{"formula": "platinum", "sg": "No. 225", "case": "F trapped at a vacancy, equilibrium vacancies, 1 bar F₂, compound formation excluded", "xc": "r2SCAN+rVV10 on rescaled r2SCAN geometries", "remark": "not checked against measurements; run without spin, though r2SCAN would give the crystal moments", "log10 of the solubility in F atoms per host atom (100 °C)": -6.7, "log10 of the solubility in F atoms per host atom (400 °C)": -5.1, "log10 of the solubility in F atoms per host atom (800 °C)": -4.3}
{"formula": "molybdenum", "sg": "No. 229", "case": "Fᵢ defect, p(HF) = p(H₂) = 1 bar, assuming no compound formation", "xc": "PBEsol on rescaled r2SCAN geometries", "remark": "not checked against measurements", "log10 of the solubility in F atoms per host atom (100 °C)": -64.2, "log10 of the solubility in F atoms per host atom (400 °C)": -37.5, "log10 of the solubility in F atoms per host atom (800 °C)": -25.0}
{"formula": "aluminum", "sg": "No. 225", "case": "F trapped at a vacancy, equilibrium vacancies, 1 bar F₂, compound formation excluded", "xc": "RPBE on rescaled r2SCAN geometries", "remark": "not checked against measurements; beyond the dilute limit, so only a formal value", "log10 of the solubility in F atoms per host atom (100 °C)": 25.2, "log10 of the solubility in F atoms per host atom (400 °C)": 12.6, "log10 of the solubility in F atoms per host atom (800 °C)": 6.8}
{"formula": "tantalum nitride", "sg": "No. 187", "case": "Fᵢ defect, p(F₂) = 1 bar, compound formation neglected", "xc": "DFT (r2SCAN)", "remark": "not checked against measurements", "log10 of the solubility in F atoms per host atom (100 °C)": -17.7, "log10 of the solubility in F atoms per host atom (400 °C)": -12.1, "log10 of the solubility in F atoms per host atom (800 °C)": -9.5}
{"formula": "CoSi", "sg": "P213", "case": "interstitial F, under 1 bar of F2, if no compound forms", "xc": "PBEsol on rescaled r2SCAN geometries", "remark": "not checked against measurements", "log10 of the solubility in F atoms per host atom (100 °C)": -43.3, "log10 of the solubility in F atoms per host atom (400 °C)": -25.9, "log10 of the solubility in F atoms per host atom (800 °C)": -17.8}
{"formula": "titanium monosilicide", "sg": "No. 62", "case": "Fᵢ defect, p(F₂) = 1 bar, compound formation neglected", "xc": "PBEsol on rescaled r2SCAN geometries", "remark": "not checked against measurements; beyond the dilute limit, so only a formal value", "log10 of the solubility in F atoms per host atom (100 °C)": 0.6, "log10 of the solubility in F atoms per host atom (400 °C)": -1.8}
{"formula": "TiAlN2", "sg": "I41/amd", "case": "interstitial F, F takes a site of N and pushes that atom out, under 1 bar of F2, if no compound forms", "xc": "DFT (r2SCAN)", "remark": "not checked against measurements", "log10 of the solubility in F atoms per host atom (100 °C)": -30.0, "log10 of the solubility in F atoms per host atom (400 °C)": -18.6, "log10 of the solubility in F atoms per host atom (800 °C)": -13.2}
{"formula": "Ta2N", "sg": "P-31m", "case": "interstitial F, under 1 bar of F2, if no compound forms", "xc": "DFT (r2SCAN)", "remark": "not checked against measurements", "log10 of the solubility in F atoms per host atom (800 °C)": -3.0}
{"formula": "ruthenium", "sg": "No. 194", "case": "F trapped at a vacancy, equilibrium vacancies, 1 bar F₂, compound formation excluded", "xc": "PBEsol on rescaled r2SCAN geometries", "remark": "not checked against measurements", "log10 of the solubility in F atoms per host atom (100 °C)": -32.4, "log10 of the solubility in F atoms per host atom (400 °C)": -19.6, "log10 of the solubility in F atoms per host atom (800 °C)": -13.6}
{"formula": "nickel monoaluminide", "sg": "No. 221", "case": "Fᵢ defect, p(HF) = p(H₂) = 1 bar, assuming no compound formation", "xc": "RPBE on rescaled r2SCAN geometries", "remark": "not checked against measurements", "log10 of the solubility in F atoms per host atom (100 °C)": -45.0, "log10 of the solubility in F atoms per host atom (400 °C)": -26.6, "log10 of the solubility in F atoms per host atom (800 °C)": -18.0}
{"formula": "TiSi2", "sg": "Fddd", "case": "interstitial F, under 1 bar of F2, if no compound forms", "xc": "DFT (r2SCAN)", "remark": "not checked against measurements", "log10 of the solubility in F atoms per host atom (100 °C)": -2.0, "log10 of the solubility in F atoms per host atom (400 °C)": -2.9, "log10 of the solubility in F atoms per host atom (800 °C)": -3.2}
{"formula": "ruthenium aluminide", "sg": "No. 221", "case": "Fᵢ defect, p(F₂) = 1 bar, compound formation neglected", "xc": "PBEsol on rescaled r2SCAN geometries", "remark": "not checked against measurements", "log10 of the solubility in F atoms per host atom (100 °C)": -20.2, "log10 of the solubility in F atoms per host atom (400 °C)": -12.8, "log10 of the solubility in F atoms per host atom (800 °C)": -9.2}
{"formula": "dititanium nitride", "sg": "No. 136", "case": "Fᵢ defect, p(HF) = p(H₂) = 1 bar, assuming no compound formation", "xc": "r2SCAN+rVV10 on rescaled r2SCAN geometries", "remark": "not checked against measurements", "log10 of the solubility in F atoms per host atom (400 °C)": -2.9, "log10 of the solubility in F atoms per host atom (800 °C)": -3.4}
{"formula": "trinickel aluminide", "sg": "No. 221", "case": "Fᵢ defect, p(HF) = p(H₂) = 1 bar, assuming no compound formation", "xc": "r2SCAN+rVV10 on rescaled r2SCAN geometries", "remark": "not checked against measurements; run without spin, though r2SCAN would give the crystal moments", "log10 of the solubility in F atoms per host atom (100 °C)": -52.0, "log10 of the solubility in F atoms per host atom (400 °C)": -30.9, "log10 of the solubility in F atoms per host atom (800 °C)": -21.0}
{"formula": "IrO2", "sg": "P42/mnm", "case": "interstitial F, under 1 bar of F2, if no compound forms", "xc": "RPBE on rescaled r2SCAN geometries", "remark": "not checked against measurements", "log10 of the solubility in F atoms per host atom (100 °C)": -36.7, "log10 of the solubility in F atoms per host atom (400 °C)": -22.3, "log10 of the solubility in F atoms per host atom (800 °C)": -15.6}
{"formula": "trimolybdenum silicide", "sg": "No. 223", "case": "Fᵢ defect, p(HF) = p(H₂) = 1 bar, assuming no compound formation", "xc": "RPBE on rescaled r2SCAN geometries", "remark": "not checked against measurements", "log10 of the solubility in F atoms per host atom (100 °C)": -72.4, "log10 of the solubility in F atoms per host atom (400 °C)": -42.0, "log10 of the solubility in F atoms per host atom (800 °C)": -27.8}
{"formula": "W", "sg": "Pm-3n", "case": "F trapped at a vacancy, the lowest of the inequivalent W sites, vacancies in equilibrium, under 1 bar of F2, if no compound forms", "xc": "RPBE on rescaled r2SCAN geometries", "remark": "not checked against measurements", "log10 of the solubility in F atoms per host atom (100 °C)": -40.4, "log10 of the solubility in F atoms per host atom (400 °C)": -24.0, "log10 of the solubility in F atoms per host atom (800 °C)": -16.3}
{"formula": "Al₃Ru₂", "sg": "No. 139", "case": "Fᵢ defect, p(F₂) = 1 bar, compound formation neglected", "xc": "r2SCAN+rVV10 on rescaled r2SCAN geometries", "remark": "not checked against measurements; beyond the dilute limit, so only a formal value", "log10 of the solubility in F atoms per host atom (100 °C)": 0.8, "log10 of the solubility in F atoms per host atom (400 °C)": -1.1}
{"formula": "WN", "sg": "Pm-3m", "case": "interstitial F, F takes a site of N and pushes that atom out, under 1 bar each of HF and H2, if no compound forms", "xc": "RPBE on rescaled r2SCAN geometries", "remark": "not checked against measurements; the lowest interstitial has a host atom off its site, which may take a high barrier to reach; in the undisturbed crystal it would dissolve less, bind to vacancies much more strongly and perhaps move faster", "log10 of the solubility in F atoms per host atom (100 °C)": -35.6, "log10 of the solubility in F atoms per host atom (400 °C)": -21.6, "log10 of the solubility in F atoms per host atom (800 °C)": -15.1}
{"formula": "hafnium nitride", "sg": "No. 225", "case": "Fᵢ defect, p(F₂) = 1 bar, compound formation neglected", "xc": "RPBE on rescaled r2SCAN geometries", "remark": "not checked against measurements", "log10 of the solubility in F atoms per host atom (100 °C)": -15.0, "log10 of the solubility in F atoms per host atom (400 °C)": -10.5, "log10 of the solubility in F atoms per host atom (800 °C)": -8.4}
{"formula": "Ni3Si", "sg": "Pm-3m", "case": "interstitial F, under 1 bar of F2, if no compound forms", "xc": "RPBE on rescaled r2SCAN geometries", "remark": "not checked against measurements", "log10 of the solubility in F atoms per host atom (100 °C)": -30.5, "log10 of the solubility in F atoms per host atom (400 °C)": -18.8, "log10 of the solubility in F atoms per host atom (800 °C)": -13.3}
{"formula": "palladium silicide", "sg": "No. 189", "case": "Fᵢ defect, p(HF) = p(H₂) = 1 bar, assuming no compound formation", "xc": "RPBE on rescaled r2SCAN geometries", "remark": "not checked against measurements", "log10 of the solubility in F atoms per host atom (100 °C)": -28.7, "log10 of the solubility in F atoms per host atom (400 °C)": -18.0, "log10 of the solubility in F atoms per host atom (800 °C)": -12.9}
{"formula": "Ag", "sg": "Fm-3m", "case": "F trapped at a vacancy, vacancies in equilibrium, under 1 bar each of HF and H2, if no compound forms", "xc": "RPBE on rescaled r2SCAN geometries", "remark": "not checked against measurements; it has a very soft mode at the vacancy, so its vibrations are rough", "log10 of the solubility in F atoms per host atom (100 °C)": -19.1, "log10 of the solubility in F atoms per host atom (400 °C)": -11.4, "log10 of the solubility in F atoms per host atom (800 °C)": -7.7}
{"formula": "tantalum carbide", "sg": "No. 225", "case": "Fᵢ defect, F_C plus the kicked-out C atom, p_HF = p_H₂ = 1 bar, competing compounds not considered", "xc": "DFT (r2SCAN)", "remark": "not checked against measurements", "log10 of the solubility in F atoms per host atom (100 °C)": -75.5, "log10 of the solubility in F atoms per host atom (400 °C)": -43.4, "log10 of the solubility in F atoms per host atom (800 °C)": -28.4}
{"formula": "AlIr", "sg": "No. 221", "case": "Fᵢ defect, p(F₂) = 1 bar, compound formation neglected", "xc": "DFT (r2SCAN)", "remark": "not checked against measurements; the real crystal is probably full of vacancies, unlike this ideal one", "log10 of the solubility in F atoms per host atom (100 °C)": -30.7, "log10 of the solubility in F atoms per host atom (400 °C)": -18.7, "log10 of the solubility in F atoms per host atom (800 °C)": -13.0}
{"formula": "rhodium", "sg": "No. 225", "case": "Fᵢ defect, p(F₂) = 1 bar, compound formation neglected", "xc": "r2SCAN+rVV10 on rescaled r2SCAN geometries", "remark": "not checked against measurements", "log10 of the solubility in F atoms per host atom (100 °C)": -37.6, "log10 of the solubility in F atoms per host atom (400 °C)": -22.8, "log10 of the solubility in F atoms per host atom (800 °C)": -15.9}